First-principles data

[r2SCAN+rVV10] α-In₂Se₃-type monolayer of Ga₂SSe₂ (S-Ga-Se-Ga-Se from the bottom), the polar form is the one with its fourfold metal below, lowest form kept from a search in a 1×2 cell, on the polar form's lattice, space group Pm (remark: not checked against measurements; only roughly relaxed, and may have returned to the polar or another known form): E − E_polar = 22.00 meV per 5-atom cell, magnitude of the potential step across it = 1.25 V, thickness between the outermost atomic planes = 7.05 Å